Simulation summary

amorphous InGaZnO4 of low density (5.53 g/cm³), In atom (bonded to 5 O; to 6 O without the defect; 2.64 Å from the defect) at an O vacancy (charge +2; the missing O was bonded to 3 In and 1 Ga; nearest metals Ga at 2.1 Å, In at 2.3 Å, In at 2.6 Å, In at 2.6 Å and Ga at 3.3 Å) by LAK on r2SCAN geometries (remark: such values missed their lab check, which had only other elements; a learned potential made the glass; includes a lasting rearrangement of the glass) => ¹¹⁵In quadrupole coupling C_Q (eQV_zz/h) 427 MHz